Computed values

Crystal	Space group	Case	Method	Remark	Result
Si	-	Cr_i–Ga_Si, lowest formation energy configuration for each q	DD-r²SCAN	-	lowest principal value of the elastic dipole (positive if it expands the crystal) (charge 0) 6.1 eV; middle principal value of the elastic dipole (positive if it expands the crystal) (charge 0) 6.1 eV; highest principal value of the elastic dipole (positive if it expands the crystal) (charge 0) 6.7 eV
ferroelectric orthorhombic HfO2	-	H_i–Ti_Hf, charge 0, spin 1/2, about C1 symmetry, nucleus: O with 1 H at 0.97 Å, 1 Ti at 2.15 Å and 2 Hf at 2.25 to 2.29 Å, 2.15 Å from the atom with the most spin	HSE	the electron may be partly the host's own	principal ¹⁷O hyperfine value (smallest in size) 0.48 MHz; principal ¹⁷O hyperfine value (middle in size) 4.15 MHz; principal ¹⁷O hyperfine value (largest in size) 4.29 MHz; core-polarization part of the isotropic ¹⁷O hyperfine coupling -0.22 MHz
amorphous In2O3	-	O atom (neighbours In at 2.16 Å (which has 6 O), In at 2.17 Å (6 O), In at 2.29 Å (6 O), In at 2.32 Å (6 O), In at 2.53 Å (6 O)), non-defective cell, melt-quench realization 5, spectrum broadened by 1 eV, photon energies calibrated using the experimental ZnO peak	r²SCAN with a full core hole	such values missed their lab check; a learned potential made the glass	onset of the O K-edge absorption (where the cross-section reaches 0.25 Mb) 531.64 eV; centroid of the O K-edge absorption (over 528 to 548 eV) 538.26 eV; peak energy of the O K-edge absorption (1st of 2 peaks) 533.6 eV; peak energy of the O K-edge absorption (2nd of 2 peaks) 538.9 eV
W(110) without adsorbates	-	one impact of a neutral 50 eV Ar atom, approach at 75° from perpendicular, extrapolated incoming path passing two first-layer W atoms at 1.83 and 1.43 Å, target temperature 0 K	r²SCAN molecular dynamics	one trajectory, not a mean	greatest depth of the Ar (below the host's highest atom, negative above it) -1.79 Å; closest approach of the projectile to any W atom 2.03 Å; greatest recoil energy of any of the slab's W atoms 0.29 eV
clean Cu(100) single-crystal surface	-	ordered monolayer of the alcohol C18H38O (R-OH → RO* + ½ H2, R = octadecyl), 4.51 × 10¹⁴ molecules/cm², 2 per cell	rev-vdW-DF2	this kind of calculation missed its lab check	monolayer thickness (from the uncoated surface's top atom to the molecules', not counting H) 19.7 Å
OH⁻ attack on a GeH2(SiH3)-SiH3 cluster representing SiGe with Ge–Si bond rupture in aqueous medium	-	1 M etchant, +2 explicit H2O, direct reaction, no adduct formed	LC-ωPBE-D3(BJ)/SMD//B3LYP-D4	this method missed its lab check; ωB97M-V's barriers for Ge and SiGe are far above those from measured etch rates	Gibbs energy barrier at 25 °C (largest rise from the reactants or any minimum reached first) 114.2 kJ/mol; log10 of the Eyring rate per bond in s⁻¹ (25 °C, 1 mol/L of etchant) -7.2
short-circuited Au(001)/PbTiO3(001)/Au(001) capacitor with a tetragonal P4mm film	-	17-cation-plane film with PbO termination, fcc Au electrodes coherently strained to the film, sharp interfaces, single domain	RPBE on r²SCAN+rVV10 geometries	the same calculation in HSE06 missed its lab check; the electrode is strained by up to 5.7%	electron barrier (interface that the polarization points away from) 1.36 eV; electron barrier (interface that the polarization points toward) 0.31 eV; hole barrier (interface that the polarization points away from) 0.36 eV; hole barrier (interface that the polarization points toward) 1.41 eV
diamond (C)	-	Pt_C, charge +1, spin 1/2, about C3v symmetry, nucleus: C with 4 C at 1.50 to 1.56 Å and 1 Pt at 2.52 Å, 1.5 Å from the atom with the most spin, mean of 3 alike	r²SCAN on HSE06 geometries	in a test radical the isotropic part was over 25% off the all-electron value	isotropic ¹³C hyperfine coupling a -18.5 MHz; axial ¹³C hyperfine coupling b (A∥ = a + 2b) 1.00 MHz
C_Si + F near the 4H-SiC/SiO2 interface (polar faces)	-	depth 3.2 Å in the 4H-SiC, SiO2 on Si-face (0001), interface 1	HISS	one site in one model; includes a wider rearrangement of the stack; its depth differs with its charge; the same calculation in HSE06 missed its lab check	transition level above valence band of 4H-SiC (+3/+1) 0.73 eV
antipolar Pbca HfO2 co-doped with 6.25% Al on the cation sublattice and 3.12% H on the anion sublattice	-	fully relaxed, single Hf30Al2O62H2 SQS	r²SCAN+rVV10	-	effective coordination number of O 3.4; mean bond length of O 2.114 Å
SiIOH* → OH* + SiI* on Si-terminated tetragonal MoSi2(112)	-	-	harmonic transition-state theory on r²SCAN+rVV10//rev-vdW-DF2	the same calculation in rev-vdW-DF2 missed its lab check on barriers; the surface itself rearranges	log10 of the backward rate constant in s⁻¹ (300 °C, per site at unit coverages) 5.7
ISF in Cd0.75Hg0.25Te (zinc blende, random alloy, (111) fault plane)	-	local composition same as the bulk alloy (unsegregated)	r²SCAN	-	expansion normal to the fault 0.019 Å
bimolecular gas-phase exchange NbI5 + Al(CH3)2Cl → NbClI4 + Al(CH3)2I	-	-	ωB97X-D3(BJ)	-	reaction entropy at 298 K and 1 bar 8.0 J/(mol K); zero-point contribution to the reaction enthalpy 0.4 kJ/mol
F-doped amorphous Ga-Zn-O (one F_O, Ga:Zn = 1:1)	-	O site, d(Ga–O) = 1.84, 1.89 Å and d(Zn–O) = 1.91 Å in the defect-free cell	DD-PBE0	a learned potential made the glass; not checked against measurements; one site in one model; includes a lasting rearrangement of the glass	Fermi level, counted upwards from the conduction band minimum, at which the ion takes two electrons and parts into a neutral O vacancy and a distant ion (charge +1) -0.44 eV
Ag monomer on the bare WC(0001) surface with W termination	-	-	transition-state theory on r²SCAN+rVV10	this method missed its lab check on barriers	rate per path of hopping in the easiest direction (25 °C) 2.6e+09 s⁻¹; rate per path of hopping in the easiest direction (100 °C) 9.3e+09 s⁻¹; rate per path of hopping in the easiest direction (250 °C) 4e+10 s⁻¹
low-cristobalite SiO2(101) (single-silanol coverage: 4.9 nm⁻²)	-	band of the antisymmetric C-H stretch of CH2 bonded to C and O (one mode per cell) at the reacting site after the step O-H* + SiMe3(OEt) → O-SiMe2(OEt)* + CH4, supercell cross-section 1.6 nm²	GGA-PBEsol	the product may have lower forms	mean length of the stretching bonds 1.107 Å
Ni	Fm-3m	free-standing 2.2 nm thick (111) film, 11 atomic layers	r²SCAN on rescaled PBEsol geometries	-	largest atomic magnetic moment 0.80 μB; lowest atomic magnetic moment (negative if opposed to the largest) 0.72 μB; net sum of the atomic magnetic moments (per 11-atom cell) 8.32 μB
amorphous SiO2 on amorphous InGaZnO4 (model 2)	-	Zn atom (bonded to 4 O at 1.97 to 2.18 Å; 4.5 Å from the defect's centre; 0.9 Å into the amorphous InGaZnO4 from the interface) at an O vacancy with 2 N in place of 2 O beside it (charge +6; 4.0 Å into the amorphous InGaZnO4 from the interface) in a stack	HSE06 ΔSCF	atoms' shifts narrowly missed their lab check; one small model of the interface; includes a wider rearrangement of the stack; an unsure alignment; atoms move off their sites; the defect has rebonded away from its first site	core-level Zn 2p binding-energy shift (relative to the mean line inside the amorphous InGaZnO4 without the defect) 2.16 eV
amorphous In-Ga-Zn oxide (In:Ga:Zn = 4:1:1)	-	Zn atom (bonded to 4 O; 2.96 Å from the defect) at an O vacancy (charge +2; the missing O was bonded to 2 In and 1 Ga; nearest metals Ga at 2.2 Å, In at 2.3 Å, In at 2.4 Å, Zn at 3.0 Å and In at 3.0 Å)	r²SCAN	such values missed their lab check; a learned potential made the glass; includes a lasting rearrangement of the glass	quadrupole coupling C_Q of ⁶⁷Zn 27.9 MHz; field-gradient asymmetry η 0.81
Al(CH3)2Cl(ads) → Al(CH3)2(ads) + Cl(ads) on Al3Ta(110) (Al termination, F precoverage 15.1 nm⁻²)	-	cell cross-section 1.4 nm^2	RPBE//rev-vdW-DF2	the layer has a lower arrangement that the search missed; the surface itself rearranges; counts from the reactant's rearranged layer; the search may have missed a lower arrangement of the layer; may include a further rebuilding of the surface; it binds differently on the clean surface; the clean surface's value is doubtful	energy of the transition state less that on the clean surface, both relative to the gas -0.76 eV
aqueous cleavage of the Ge-O bond of Ge(GeH3)3-OH (a cluster model of germanium) by F⁻	-	3 additional explicit H₂O, etchant at 1 mol L⁻¹, associative reaction path	ωB97M-V/SMD//B3LYP-D4	this method missed its lab check; in ωB97M-V/SMD it lies below a neighboring minimum, so is no barrier from that side	Gibbs energy of the second transition state relative to the separated reactants (Ge-O breaks and H transfer, 25 °C) 74.5 kJ/mol
Al3Li	Pm-3m, cubic	Cl_i	GGA-PBEsol	not checked against measurements; a lower pair with a displaced host atom isn't counted	formation energy relative to that of Cl's most stable site (extreme Al-rich limit, where a native defect costs no energy) 0.75 eV; formation energy relative to that of Cl's most stable site (extreme Li-rich limit, where a native defect costs no energy) 0.86 eV; formation energy relative to that of Cl's most stable site (chemical potentials midway between their two extremes) 0.81 eV
a-Al2O3 on a-InGaZn4O7	-	added Zn atom (bonded to 4 O at 1.89 to 2.24 Å; 0.2 Å into the amorphous InGaZn4O7 from the interface) at Zn on Al's site (charge -1; 0.2 Å into the amorphous InGaZn4O7 from the interface) in a stack	HSE06 ΔSCF	atoms' shifts narrowly missed their lab check; one small model of the interface	core-level Zn 2p binding-energy shift (relative to the mean line inside the amorphous InGaZn4O7 without the defect) -0.58 eV
sinoite (Si2N2O)	-	Cu_i, in the lowest-energy configuration along its migration path	GGA-PBEsol	the supercell may bias an open shell's anisotropy; not checked against measurements	lowest principal value of the elastic dipole (positive if it expands the crystal) (charge 0) 2.5 eV; middle principal value of the elastic dipole (positive if it expands the crystal) (charge 0) 2.9 eV; highest principal value of the elastic dipole (positive if it expands the crystal) (charge 0) 4.3 eV
O vacancy near the interface of SiO2 on Si-strained Si0.75Ge0.25(001)	-	5.7 Å into the amorphous SiO2 from interface 1, total charge 0, reaction: Si-Si + HF → Si-F + H-Si	r²SCAN+rVV10 + transition-state theory with a kT/h prefactor	one path at one site in one model; the reactants have a lower arrangement; not checked against measurements	log10 of the zero-point-corrected forward rate per second (at 125 °C) -0.7; log10 of the zero-point-corrected forward rate per second (at 400 °C) 5.1
amorphous oxide of In and Ga in the atomic ratio 3:1	-	O atom (bonded to 4 In; 2.89 Å from the defect) at interstitial H (charge -1; as H on metal; nearest metals In at 1.8 Å, In at 2.0 Å, Ga at 2.9 Å, In at 3.1 Å and In at 3.3 Å)	r²SCAN	such values missed their lab check; a learned potential made the glass; usually not the lowest form at this charge; the sign means little, as η is near 1	quadrupole coupling C_Q of ¹⁷O -1.54 MHz; field-gradient asymmetry η 0.98
anatase TiO2	I4_1/amd, tetragonal	Y_Ti, charge 0, spin 1/2, about C2v symmetry, nucleus: Ti with 6 O at 1.82 to 2.14 Å, 2.14 Å from the atom with the most spin, mean of 2 alike	PBEsol on HSE06 geometries	a lower, rearranged state exists	isotropic ⁴⁷Ti hyperfine coupling a 2.35 MHz; axial ⁴⁷Ti hyperfine coupling b (A∥ = a + 2b) -0.08 MHz; quadrupole coupling eQVzz/h of ⁴⁷Ti 26.8 MHz; net spin on the atom (in its Voronoi cell) -0.019 electrons
a CuInP2S6-type monolayer of AgSbP2Se6	-	relaxed from a polar start, dipole pointing down	r²SCAN+rVV10	not checked against measurements; it has no polar well	theoretical band gap 1.60 eV
α-AlF3(01-12) with one added AlF3 unit	-	reaction Al(dmae)* + 2 F* → AlF2(dmae)(g) (dmae = 2-dimethylaminoethoxide) at the added Al atom (originally bonded to 5 F), 1.92 nm² cell	RPBE//r²SCAN+rVV10	not checked against measurements	desorption energy of the etch product 1.20 eV
3R-MoS2	R3m, rhombohedral	Be_Mo	DD-RSH-CAM	-	distance from the Be atom to its nearest neighbour, S (charge 0) 2.04 Å; displacement of the Be atom from the lattice site (charge 0) 0.84 Å; distance from the Be atom to its nearest neighbour, S (charge -1) 2.04 Å; displacement of the Be atom from the lattice site (charge -1) 0.82 Å; distance from the Be atom to its nearest neighbour, S (charge -2) 2.04 Å; displacement of the Be atom from the lattice site (charge -2) 0.82 Å
Mo	Im-3m, cubic	brittle cleavage along a (100) sheet of Sn solutes occupying Mo lattice sites, Sn areal density 2.52 nm⁻², i.e. 1 per 4 in-plane primitive cells, uncharged cell, interlayer spacing 1.58 Å at the cut	r²SCAN	not checked against measurements; r2SCAN probably overstates the clean faces' magnetism	change in the rigid work of separation per Sn atom (from the pure crystal's) -2.80 eV; peak traction (in rigid separation) 37.2 GPa; relative change in the peak traction (from the pure crystal's) -13.2 %
pseudomorphic Si0.5Ge0.5/Si(001)	-	Si atom (bonded to 2 Si at 2.35 to 2.59 Å and 2 Ge at 2.38 to 2.49 Å; 2.1 Å from the defect's centre; 3.5 Å into the Si0.5Ge0.5 from the interface) at a Ge vacancy (charge -2; 2.1 Å into the Si0.5Ge0.5 from the interface) in a stack	r²SCAN ΔSCF on HSE06 geometries	atoms' shifts narrowly missed their lab check; one small model of the interface; the frozen core made Si's shifts 12% too large in test molecules	core-level Si 2p binding-energy shift (relative to the same atom without the defect) -0.70 eV